First-principles data

ordered GaSe0.625S0.375 (P3m1, no. 156), point defect Ga_i^0, relative to the pure elements, supercell of 48 atoms by PBE+D3(BJ) => defect formation energy 1.7 eV
K2NaCl3 (P-3m1, no. 164), point defect V_Cl^0 (next to 3 K and 3 Na), -1.2% equibiaxial strain in (0001) ∥ cubic {111}, supercell size: 24 atoms, pure elemental reservoirs by PBE+D3(BJ) (remark: doubtful: it includes the strain energy of another functional's geometry) => defect formation energy 4.8 eV
Ba2LaNbO6 (C2/m), neutral La vacancy, 40-atom cell, from the pure elements by r²SCAN+D3(BJ)-ATM (remark: doubtful: it includes the strain energy of another functional's geometry) => defect formation energy 12.6 eV
Ag3CuI4 (P-43m, no. 215), point defect V_Cu^0, relative to the pure elements, supercell of 32 atoms by r2SCAN meta-GGA (remark: doubtful: it includes the strain energy of another functional's geometry) => defect formation energy 0.2 eV
SnPt3SSe7 (Pm, no. 6), point defect V_Pt^0 (next to 2 S and 4 Se), relative to the pure elements, supercell of 24 atoms by GGA-PBEsol (remark: doubtful: it includes the strain energy of another functional's geometry) => defect formation energy 3.1 eV
W3MoTe8 (Pm), neutral Te vacancy (site 1 of 8), 24-atom cell, from the pure elements by optB88-vdW (remark: doubtful: it includes the strain energy of another functional's geometry) => defect formation energy 1.9 eV
WMoSe2S2 (P3m1), neutral Se vacancy (site 3 of 4), 36-atom cell, from the pure elements by rVV10 => defect formation energy 2.5 eV
Mo4S3Se3Te2 (Pm, no. 6), point defect V_Te^0 (site 1 of 2), relative to the pure elements, supercell of 24 atoms by r²SCAN+D3(BJ) => defect formation energy 2.0 eV
α-quartz GeO2 (P3_221, no. 154), point defect V_Ge^0, in the germanium-rich limit, using a cell of 27 atoms by PET-OMat-S (machine-learned potential) => defect formation energy 11.7 eV
tetragonal MoO2, point defect V_O^0, in the oxygen-rich limit, using a cell of 24 atoms by LAK (remark: doubtful: it includes the strain energy of another functional's geometry) => defect formation energy 6.5 eV
ordered Sn0.5Ge0.5O2 (Pnc2, no. 30), point defect V_O^0 (next to 1 Ge and 2 Sn), relative to the pure elements, supercell of 24 atoms by r2SCAN meta-GGA => defect formation energy 4.3 eV
ordered MoS0.5Se1.5 (P3m1, no. 156), point defect V_Mo^0 (next to 3 S and 3 Se), relative to the pure elements, supercell of 24 atoms by PET-OMat-S (machine-learned potential) (remark: doubtful: it includes the strain energy of another functional's geometry) => defect formation energy 5.3 eV
BeGeCTe (I2_12_12_1, no. 24), point defect V_Be^0, +3% biaxial epitaxial strain on (010) (ordered-phase indexing), 32-atom simulation cell, elemental phases as reference by MACE-MPA-0 (machine-learned potential) => defect formation energy 1.3 eV
NbW3S4Se4 (Pm, no. 6), point defect V_Se^0 (site 1 of 4), relative to the pure elements, supercell of 24 atoms by PBE+D3(BJ) => defect formation energy 3.2 eV
ScAl3O6 (R3), neutral Al vacancy (site 2 of 3), 40-atom cell, from the pure elements by optB86b-vdW (remark: doubtful: it includes the strain energy of another functional's geometry) => defect formation energy 11.8 eV
ordered Zr0.25Ti0.75Si2 (Cm, no. 8), point defect V_Si^0 (site 1 of 6), relative to the pure elements, supercell of 24 atoms by r2SCAN meta-GGA (remark: doubtful: it includes the strain energy of another functional's geometry) => defect formation energy 1.0 eV